Simulation summary

When VZn<sub>2</sub>Al in P4/mmm, no. 123 (biaxially strained by -3% in the (100) plane, cell otherwise fixed) is calculated with DFT (LDA) (remark: without LO-TO splitting), the highest-frequency Γ mode without LO–TO splitting is 389 cm^-1.

We ran GW (G₀W₀@PBE) on perovskite KMgF<sub>3</sub> in Pm-3m, no. 221 and found that its computed E<sub>gap</sub> is 11.4 eV.

We ran DFT (LDA) on L10 GaMn in P4/mmm, no. 123 (remark: not the ground state) and found that its near-Fermi-level density of states (DOS, window half-width ≈ 0.4 eV) is 1.506 states/eV per atom and its maximum site-projected spin moment is 2.078 μB.

We ran r²SCAN+D4 on In3GaTeSe3 in P3m1 (+1.2% biaxial strain in the (0001) plane) and found that its computed minimum direct band gap is 0.268 eV.

We ran MACE-MPA-0 (machine-learned potential) on InGa2Al3As6 in P31m and found that its single-crystal elastic constant C44 is 24.02 GPa, its Poisson's ratio (Voigt–Reuss–Hill average) is 0.307, its empirically predicted hardness H<sub>V</sub> is 4.539 GPa, its speed of sound (longitudinal, polycrystalline) is 4.935 km s⁻¹, its aggregate shear-wave velocity V<sub>S</sub> is 2.604 km s⁻¹ and its Debye temperature (elastic) is 298.5 K.

When PbCaHfZrO<sub>6</sub> in F-43m, no. 216 is calculated with DFT (PBEsol), the computed minimum direct band gap is 3.147 eV.

We ran LAK on ZrVCSn in Pmm2, no. 25 (remark: doubtful: it includes the strain energy of another functional's geometry) and found that its formation energy from the elements is 0.6 eV atom⁻¹.

When BaPbZr<sub>2</sub>O<sub>6</sub> in Amm2, no. 38 (12 GPa) is calculated with DFT (r2SCAN) (remark: doubtful), the shortest Pb–neighbor distance in the first coordination shell is 2.382 angstrom and the first-shell Pb bond distance (max.) is 2.382 angstrom.

We ran rev-vdW-DF2 on TiPtTe<sub>4</sub> in P2/m, no. 10 and found that its near-Fermi-level density of states (DOS, window half-width ≈ 0.2 eV) is 0.616 states/eV per atom.

When Sr<sub>2</sub>TiSnO<sub>6</sub> in Fm-3m, no. 225 is calculated with DFT (PBEsol), the formation energy from the elements is -2.8 eV atom⁻¹.

We ran GFN1-xTB (tight binding) on Al6As5Sb in P3m1 (+0.5% biaxial strain in the (0001) plane) and found that its average volume per atom is 22 A^3/atom.

We ran DFT (PBEsol) on AuIn in P-3m1 and found that its near-Fermi-level density of states (DOS, window half-width ≈ 0.2 eV) is 0.399 states/eV per atom.